Computed values

1. Ir3Co4 in R3m, +2% uniaxial strain along [1-100]: HSE magnetic moment per atom 1.22 μB/atom
2. BeP2 (beryllium phosphide) in P21/c, no. 14, +1% biaxial strain in the (010) plane: GGA-PBEsol theoretical band gap E_g 0.94 eV
3. BI3 in P63/m, no. 176, at 2 GPa: HSE06+D3 unit-cell edge length a 6.748 Å, lattice parameter c 6.878 Å, D_calc 4.794 g/cm³, average nearest-neighbour interatomic distance 2.101 Å, shortest bond length from I to its first coordination sphere 2.101 Å, longest I–neighbour distance in the first coordination sphere 2.101 Å; vs lab value: BI3 (P63/m) at ambient pressure: a = 6.991, c = 7.364 Å, density 3.96 g/cm³ (298 K)
4. ReMo2PtTe8 (rhenium molybdenum platinum telluride) in P2/m, no. 10: optB88-vdW theoretical band gap E_g 0.00 eV
5. Cd2Sn2STe3 in P4mm: LAK E_f -0.33 eV/atom
6. BaRu2Ge2 (barium ruthenium germanide) in Fddd, no. 70, at 1.5 GPa: GGA-PBEsol volume per atom 20.7 Å³ per atom
7. intermetallic Zr2W3Cr in R-3m, no. 166: HSE N(E) within ~0.2 eV of E_F 0.332 states/eV per atom
8. CaInBr3 (calcium indium bromide) in Pnma, no. 62: r²SCAN harmonic average of the effective mass of holes over crystal directions 1.151 m0
9. CaLi4As2 (calcium lithium arsenide) in R-3m, no. 166: DFT-LDA theoretical band gap E_g 0.85 eV
10. SbTe in Fm-3m, no. 225: HSE theoretical band gap E_g 0.00 eV
11. intermetallic MnPd in P4/mmm, no. 123, +0.75% uniaxial strain along [001]: GGA-PBEsol N(E) within ~0.4 eV of E_F 0.532 states/eV per atom, largest atomic spin magnetic moment 3.659 μB, strain energy per atom 0.304 meV per atom, stress along the uniaxial loading direction (positive for tension) 0.914 GPa; vs lab value: unstrained MnPd (CuAuI type, P4/mmm): ordered moment 4.4 μB (for Mn, 298 K, neutron diffraction)
12. ScGe2 in Cmcm: HSE volume per atom 18.3 Å³ per atom